[r²SCAN] La₂ScRh₄Ge₃ [C222, #21], arsenic incorporated on the germanium sublattice (As_Ge) (5-fold site), substituted fraction x = 1/9: density of states within about 0.4 eV of the Fermi level = 0.578 states/eV per atom
[PET-OMat-S (machine-learned potential)] InAlSe₂ [R3m, #160], (11-20) slab, t_film = 5.6 Å: surface energy = 0.2 J/m2
[TM] Y₃ZnGa₂ [P4/mmm, #123] (remark: doubtful: it includes the strain energy of another functional's geometry): formation energy = -0.6 eV/atom
[GGA-PBEsol] MgZr₄Cu [P4/mmm, #123] (remark: without LO-TO splitting): highest zone-center phonon frequency = 226 cm-1
[HSE] Ti₂Ni₃Cu₃ [R32, #155], (10-10) slab, t_film = 7.8 Å (remark: doubtful: it includes the strain energy of another functional's geometry): surface energy = 2.1 J/m2
[BEEF-vdW] Ti₂PdSiGe [Pmc2₁, #26]: density of states within about 0.4 eV of the Fermi level = 0.681 states/eV per atom, energy of mixing from Ti2PdSi2 and Ti2PdGe2 in the P4/mbm structure = 4.126 meV/atom
[GGA-PBEsol] MoCuAl₂ [Cmmm, #65]: density of states within about 0.4 eV of the Fermi level = 0.397 states/eV per atom
[r²SCAN] W₂Sb₃ [C2/m, #12]: volume = 21 Å³/atom
[MACE-MPA-0 (machine-learned potential)] Ta4Nb4HfTiC10 [P2/m]: bulk modulus = 336 GPa
[r²SCAN] δ-Pd₂Al₃, lithium incorporated on the palladium sublattice (Li_Pd), substituted fraction x = 1/18: lattice constant a = 4.222 Å, lattice constant c = 5.157 Å, mean distance from the doped site to its 11 nearest neighbours = 2.687 Å, change in volume per atom = 0.137 %
[LDA] Zr6Al2P [P31m], neutral Al-on-P antisite, 54-atom cell: density of states within about 0.4 eV of the Fermi level = 1.080 states/eV per atom
[WC] TaNbMoMn [F-43m, #216], neutral antisite manganese on the molybdenum sublattice (Mn_Mo), supercell size: 32 atoms: density of states within about 0.4 eV of the Fermi level = 0.686 states/eV per atom
[WC] Ca₃PdAl₃Ge₂ [P-62m, #189], (10-10) slab, t_film = 18.0 Å: density of states within about 0.2 eV of the Fermi level = 0.510 states/eV per atom
[GGA-PBEsol] Cs2NaTiCl6, (110) film, about 11 Å thick, with Br for the outermost Cl: work function = 4.0 eV
[HSE] cesium selenide (Cs₂Se), (010) surface slab, around 10 Å in thickness: calculated smallest direct gap = 2.493 eV
[HSE] GaAlBAs₃ [Pm, #6]: volume = 19 Å³/atom